DFT results

We ran DFT (PBEsol) on a neutral Au-on-Co antisite in Hf5Co2Au in I4/mcm (32-atom cell) and found that its DOS near E_F (about ±0.4 eV) is 0.966 states/eV per atom.
We ran rMS-RPBEl on Ag substituting for Ir in Ir4Cu in I4/m (3.12% Ag) and found that its DOS near E_F (about ±0.4 eV) is 0.920 states/eV per atom.
We ran r2SCAN meta-GGA on a neutral Ni interstitial in NiSO4 in Cmcm (36-atom cell) (remark: not the ground state) and found that its net spin magnetisation per cell is 12 μ_B and its highest spin moment of any atom is 1.594 μ_B.
We ran HSE06 hybrid DFT on a (100)-oriented surface of Cu5Ge in Cmmm, #65 (slab thickness = 3.6 Å) and found that its calculated band-gap energy is 0.00 eV.
When a neutral Pd-on-Au antisite in Pd2AuBi4 in R-3m (28-atom cell) is calculated with DFT (PBEsol), the DOS near E_F (about ±0.4 eV) is 0.453 states/eV per atom.
In the lab, bulk CdGeSe4Tl2 (tetragonal, I-42m) shows a band gap of 1.71 eV. When a (001)-oriented surface of CdGeSe4Tl2 in I-42m, #121 (slab thickness = 13.4 Å) is calculated with HSE06 hybrid DFT, the calculated band-gap energy is 0.30 eV.
We ran BEEF-vdW on a neutral Zn-on-Pt antisite (7-fold site) in Ba3Pt4Zn7 in P-1 (28-atom cell) and found that its DOS near E_F (about ±0.4 eV) is 0.454 states/eV per atom.
We ran HSE06 hybrid DFT on CrF6NaRb2 in Fm-3m, #225 and found that its highest spin moment of any atom is 2.584 μ_B.